Within PET-OMat-S (machine-learned potential), Zr2O3S in Pmm2 (-2% biaxial strain in the (001) plane) is found to have a volume of 17 Å³/atom.